DFT results

crystal; case; theory; remark; result
amorphous Al2O3 surface bearing 7.2 OH groups per nm²; reaction O-H* + HfCpCl3 → O-Hf(C5H5)Cl2* + HCl (HfCpCl3 = trichloro(cyclopentadienyl)hafnium), 1.11 nm² cell, gas at 10 Pa; transition-state theory on ωB97M-V//r2SCAN+rVV10; "r2SCAN+rVV10 missed its lab check on sticking probabilities; a higher saddle may lie on the way; a lower path may exist; includes a surface proton's move; one patch of a glass that a learned potential made; other bonds change too; the slab has a lower form; with estimated vibrations"; "log10 of net reaction events per site per second at 150 °C, disregarding competing reactions 1.2; log10 of net reaction events per site per second at 250 °C, disregarding competing reactions 3.4; log10 of net reaction events per site per second at 350 °C, disregarding competing reactions 4.0; log10 of net reaction events per site per second at 450 °C, disregarding competing reactions 3.9"
Ru (0001), bare; "reaction [CH3S]* + Ru(tmm)(CO)3 → [CH3S]Ru(tmm)(CO)2* + CO (Ru(tmm)(CO)3 = tricarbonyl(trimethylenemethane)ruthenium) at a full inhibitor layer of methanethiol (bound by MeSH → CH3S* + ½ H2; 6.3 per nm²), 1.57 nm² cell, gas at 10 Pa"; transition-state theory on optB88-vdW//r2SCAN+rVV10; "not checked against measurements; an unconfirmed saddle; the separated products may be too high; with estimated vibrations"; "log10 of net reaction events per site per second at 150 °C, disregarding competing reactions -18.5; log10 of net reaction events per site per second at 250 °C, disregarding competing reactions -15.2; log10 of net reaction events per site per second at 350 °C, disregarding competing reactions -12.9"
amorphous Si3N4 with 4.3 F and 4.3 NH per nm²; reaction F* + HfCl4 → Cl* + HfFCl3, 1.16 nm² cell, gas at 10 Pa; transition-state theory on ωB97M-V//r2SCAN+rVV10; "r2SCAN+rVV10 missed its lab check on sticking probabilities; its edge-sharing tetrahedra may be unusually reactive; one patch of a glass that a learned potential made; the slab has a lower form"; "log10 of net reaction events per site per second at 150 °C, disregarding competing reactions -1.7; log10 of net reaction events per site per second at 250 °C, disregarding competing reactions -1.6; log10 of net reaction events per site per second at 350 °C, disregarding competing reactions -1.4; log10 of net reaction events per site per second at 450 °C, disregarding competing reactions -1.3"
Si(110), with one H on each top Si atom; reaction Si-H* + SiHCl3 → Si-SiCl3* + H2, 1.25 nm² cell, gas at 10 Pa; transition-state theory on optB88-vdW//r2SCAN+rVV10; "r2SCAN+rVV10 missed its lab check on sticking probabilities; with estimated vibrations"; "log10 of net reaction events per site per second at 150 °C, disregarding competing reactions -26.5; log10 of net reaction events per site per second at 250 °C, disregarding competing reactions -21.4; log10 of net reaction events per site per second at 350 °C, disregarding competing reactions -18.0; log10 of net reaction events per site per second at 450 °C, disregarding competing reactions -15.4"
model native oxide of Cu: Cu2O(100), bridging OH coverage 5.6 per nm²; "reaction Ru(dmpd)2 → C14H21Ru* + H* (by C-H scission; Ru(dmpd)2 = bis(2,4-dimethylpentadienyl)ruthenium), 1.43 nm² cell, gas at 10 Pa"; transition-state theory on rev-vdW-DF2//r2SCAN+rVV10; "this method missed its lab check on sticking probabilities; a by-product's leaving isn't counted; the product can fall back, so it assumes a further step that takes 1 s; with estimated vibrations"; "log10 of net reaction events per site per second at 150 °C, disregarding competing reactions -19.8; log10 of net reaction events per site per second at 250 °C, disregarding competing reactions -18.7; log10 of net reaction events per site per second at 350 °C, disregarding competing reactions -17.9; log10 of net reaction events per site per second at 450 °C, disregarding competing reactions -17.3"
dried a-SiO2 with strained, exposed Si sites and 1.4 free OH/nm²; reaction AsH3 → AsH2* + H* (with the H going to the surface's O, opening one of the surface's Si-O bonds), 1.45 nm² cell, gas at 10 Pa; transition-state theory on HSE06-D3(BJ)//r2SCAN+rVV10; "r2SCAN+rVV10 missed its lab check on sticking probabilities; one patch of a glass that a learned potential made; the slab has a lower form"; "log10 of net reaction events per site per second at 150 °C, disregarding competing reactions -6.2; log10 of net reaction events per site per second at 250 °C, disregarding competing reactions -4.8; log10 of net reaction events per site per second at 350 °C, disregarding competing reactions -3.7; log10 of net reaction events per site per second at 450 °C, disregarding competing reactions -3.1"
W (110), bare; "reaction MoOCl4 → MoOCl3* + Cl* at a full inhibitor layer of trimethoxy(propyl)silane (bound by Si(nPr)(OMe)3 → SiC5H13O2* + CH2O* + ½ H2; 2.0 per nm²), 1.48 nm² cell, gas at 10 Pa"; transition-state theory on r2SCAN+rVV10; "not checked against measurements; a product has no bond to the surface, and might desorb; each molecule is taken to wait as the bound ion; the adsorbed precursor is ionized, so this holds only at about one per cell; the inhibitors move aside, over an unknown barrier; the product can fall back, so it assumes a further step that takes 1 s; with estimated vibrations"; "log10 of net reaction events per site per second at 250 °C, disregarding competing reactions -0.5; log10 of net reaction events per site per second at 400 °C, disregarding competing reactions -0.7; log10 of net reaction events per site per second at 550 °C, disregarding competing reactions -0.8"
amorphous HfO2 with 6.7 OH per nm²; "reaction O-H* + Hf(MeCp)2Me2 → O-Hf(MeCp)2Me* + CH4 (Hf(MeCp)2Me2 = dimethylbis(methylcyclopentadienyl)hafnium) at a full inhibitor layer of aniline (bound by aniline + OH* → C6H6N* + H2O; 4.2 per nm²), 1.19 nm² cell, gas at 10 Pa"; transition-state theory on ωB97M-V//r2SCAN+rVV10; "not checked against measurements; crowded by its periodic images; from a constrained structure, not a true saddle; one patch of a glass that a learned potential made; the final products' energy is unknown; with estimated vibrations"; "log10 of net reaction events per site per second at 150 °C, disregarding competing reactions -54.0; log10 of net reaction events per site per second at 250 °C, disregarding competing reactions -44.3; log10 of net reaction events per site per second at 350 °C, disregarding competing reactions -37.7"